Calculated properties

monoclinic ZrO₂ (space group P2₁/c), complex of a Mg atom occupying a Zr lattice site and a Si atom occupying a Zr lattice site (MgZr–SiZr), charge -2, C1 symmetry, atom: the defect's Si, with 4 O and 1 Mg as neighbours by r2SCAN (remark: the structure may be metastable in r2SCAN) => on-site force constant along the stiffest axis (all other atoms fixed) 43.8 eV/Å², intermediate principal value of the onsite force-constant tensor Φ_ii (all other atoms clamped) 41.9 eV/Å², lowest eigenvalue of the single-atom Hessian (all other atoms frozen) 28.2 eV/Å²
HfZrO4 (space group Pc), N on O's site next to Sr on Hf's site, polar orthorhombic phase, Hf and Zr in alternate (001) planes, charge +1, on the O site with 2 Hf at 2.04 to 2.13 Å and 1 Zr at 2.17 Å, atom: O with 1 N at 1.46 Å, 1 Hf at 2.10 Å, 1 Zr at 2.31 Å and 1 Sr at 2.49 Å, 1.5 Å from the defect by r2SCAN ΔSCF (remark: such values missed their lab check) => O 1s BE shift referenced to the same crystallographic site in the pristine host 2.41 eV, O 1s BE shift referenced to the mean over O sites in the pristine host 2.19 eV, initial-state contribution to the O 1s core-level shift relative to the same site in the perfect crystal 2.26 eV, core-hole screening component of the oxygen 1s XPS chemical shift vs. the same crystallographic site in the defect-free crystal 0.15 eV
alpha-Al2O3 (space group R-3c), Co on Al's site, net spin 0 μB at charge 0 and 1 μB at charge -1, in a metastable form at charge -1 by HISS (remark: a lower electronic state was found) => mass-weighted lattice relaxation ΔQ between the 0 and -1 charge states 1.48 amu^½ Å, largest atomic displacement between the 0 and -1 charge states 0.14 Å
a 3-layer stack of α-In2Se3 (fourfold side down) in AbBcA CaAbC BcCaB stacking, sites lettered from the bottom, anions in capitals by LDA (remark: not checked against measurements; rough, as the gap is nearly or fully closed) => VBM energy with the top-side vacuum level set to zero -6.487 eV, E_C − E_vac,top -6.567 eV
orthorhombic TiSi₂ (space group Cmcm), Nᵢ diffusion, fastest direction: [001] by PBEsol + harmonic transition-state theory on rescaled r2SCAN geometries and vibrations (remark: not checked against measurements; an unconverged hop may be higher) => log10 diffusivity (m²/s, T = 100 °C) -20.5, log10 diffusivity (m²/s, T = 400 °C) -14.0, log10 diffusivity (m²/s, T = 800 °C) -11.0, activation energy for diffusion from the Arrhenius slope at 400 °C 1.08 eV, log₁₀[D₀/(m² s⁻¹)] at 400 °C -5.9
AlN, complex of a C atom occupying a N lattice site and a Zn atom occupying an Al lattice site (CN–ZnAl), charge state 0 by r2SCAN (remark: such values missed their lab check, which had only other elements; the ground state's spin is unsure) => initial-state Al 2p core-level binding-energy shift relative to the perfect crystal, averaged over 3 atoms 2.4 Å from the defect center -0.27 eV, initial-state chemical shift of the aluminum 2p binding energy for one atom 3.3 Å from the centre of the defect, referenced to the perfect lattice -0.16 eV, initial-state Al 2p core-level binding-energy shift relative to the perfect crystal, averaged over 3 atoms 3.9 Å from the defect center 0.04 eV, initial-state chemical shift of the aluminum 2p binding energy for one atom 4.0 Å from the centre of the defect, referenced to the perfect lattice 0.15 eV
bare Mo(110) surface, C atom (bonded to 4 C; one of 2 alike) of intact adsorbed 2,2,6,6-tetramethyl-3,5-heptanedione (enol), adsorbed at an areal density of 0.65/nm² by r2SCAN ΔSCF on r2SCAN+rVV10 geometries (remark: not checked against measurements) => core-level C 1s binding-energy shift (relative to C bonded to 4 C in gaseous Hthd, a mean over 2 such atoms, after adding the adsorbate-free surface's work function) -0.77 eV, initial-state part of the C 1s shift (relative to C bonded to 4 C in gaseous Hthd, a mean over 2 such atoms, after adding the adsorbate-free surface's work function) 1.16 eV, final-state (screening) part of the C 1s shift (relative to C bonded to 4 C in gaseous Hthd, a mean over 2 such atoms, after adding the adsorbate-free surface's work function) -1.93 eV
a-InGaZnO (In:Ga:Zn = 5:1:6), O atom (bonded to 2 In and 2 Zn at 1.97 to 2.24 Å), undefected host, quenched structure no. 6 by LAK on r2SCAN geometries (remark: such values missed their lab check; a learned potential made the glass) => nuclear quadrupole coupling constant C_Q of ¹⁷O 1.78 MHz
amorphous InGaZnO₄ slab bearing 6.9 OH per square nanometer of surface, band of the symmetric C-H stretch of CH3 bonded to C (3 modes per cell) at the reacting site before the step O-SiH2(NHtBu)* + H2O → O-SiH2(OH)* + tBuNH2 (earlier: SiH2(NHtBu)2 binds at O-H and loses NHtBu as tBuNH2), cell covering 1.2 square nanometres by r2SCAN+rVV10 (remark: such values missed their lab check in r2SCAN+rVV10; one small patch, and a learned potential made the glass) => lowest harmonic normal-mode frequency within the band 2981 cm-1, highest harmonic normal-mode frequency within the band 3021 cm-1, ν̃_harm (E ⊥ surface) 3014 cm-1, harmonic IR band position for light polarized parallel to the surface 2989 cm-1
the aqueous cleavage of the Si-O bond of SiF3-OSiH3 (a cluster model of SiO2) by HF2⁻, 6 further explicit waters, etchant at 1 mol/L, associative path by ωB97M-V/SMD//B3LYP-D4 (remark: this method missed its lab check) => ΔE(IM3, adduct) relative to separated reactants -106.0 kJ mol⁻¹, electronic energy change from the isolated reactants to the fourth TS (cleavage of the silicon–oxygen bond) -80.4 kJ mol⁻¹, product complex (PC) electronic energy relative to infinitely separated reactants -80.7 kJ mol⁻¹
GaN, complex of an In atom occupying a Ga lattice site and F at an interstitial site (In_Ga–Fᵢ), charge -1, Cs symmetry, local vibrational mode: the 4th highest of 7 found about its light atoms, mostly of atoms other than the defect's F, in a phonon gap by r2SCAN (remark: further local modes may be missing) => fraction of the mode's kinetic energy on one N atom 2.33 Å from the defect F atom 0.22, mode kinetic energy fraction on N at 2.32 Å from the defect F atom (higher value of 2 such neighbors) 0.17, kinetic energy distribution (KED) fraction for the more weakly contributing of 2 N atoms located 2.32 Å from the defect F 0.14
oxygen vacancy near the a-HfO₂/a-SiO₂ interface, 1.3 Å into the amorphous HfO2 from interface 2, total charge +1, reaction: H in the O vacancy → the vacancy + H on a nearby anion by HISS (remark: one path at one site in one model; not checked against measurements) => energy barrier from the initial state to the transition state 3.11 eV, reverse barrier 0.30 eV, reaction energy 2.81 eV